DFT results

| formula | symmetry | theory | remark | K/μ | longitudinal speed of sound [km s⁻¹] | shear-wave speed c_s [km s⁻¹] | average elastic wave velocity v_m [km s⁻¹] | characteristic Debye temperature Θ [K] | minimum lattice thermal conductivity [W/m·K] |
|---|---|---|---|---|---|---|---|---|---|
| Cu₂Au₆In | C2/m | DFT-r2SCAN | metallic, and in good metals electrons carry most of the heat | 6.44 | 3.14 | 1.13 | 1.28 | 149 | 0.46 |
| Ge3Si | P-4m2 | DFT-r2SCAN | - | 1.31 | 5.83 | 3.58 | 3.96 | 420 | 0.92 |
| Sr2TiPt4Ge3 | P-4m2 | DFT-r2SCAN | metallic, and in good metals electrons carry most of the heat | 3.57 | 3.91 | 1.76 | 1.99 | 219 | 0.57 |
| PdCuGa | P3m1 | DFT-r2SCAN | metallic, and in good metals electrons carry most of the heat | 3.16 | 4.72 | 2.22 | 2.50 | 312 | 0.89 |
| Ba₂Zn₄In₃Al | P4̄m2 | DFT-r2SCAN | metallic, and in good metals electrons carry most of the heat | 1.94 | 3.64 | 2.01 | 2.24 | 229 | 0.50 |
| Ti₃Ni₂Si₄ | C2/m | DFT-r2SCAN | metallic, and in good metals electrons carry most of the heat | 2.27 | 7.17 | 3.78 | 4.23 | 528 | 1.4 |
| LaPd₂Au₃ | Imm2 | DFT-r2SCAN | metallic, and in good metals electrons carry most of the heat | 3.01 | 3.71 | 1.78 | 2.00 | 222 | 0.56 |
| C₄H₈N₁₀O₂ | P1̄ | r2SCAN+rVV10 | - | 2.00 | 5.23 | 2.87 | 3.20 | 459 | 1.4 |
| Ba₂As₂O₇ | P1̄ | DFT-r2SCAN | - | 2.12 | 3.89 | 2.09 | 2.33 | 272 | 0.69 |
| LaYPd₄Ga₂ | P6̄m2 | DFT-r2SCAN | metallic, and in good metals electrons carry most of the heat | 3.03 | 4.20 | 2.01 | 2.26 | 250 | 0.63 |
| PrGa | Cmcm | DFT-r2SCAN | metallic, and in good metals electrons carry most of the heat | 1.99 | 3.80 | 2.08 | 2.32 | 230 | 0.49 |
| RbNaSe | P4/nmm | r2SCAN+rVV10 | - | 2.00 | 3.34 | 1.83 | 2.04 | 195 | 0.40 |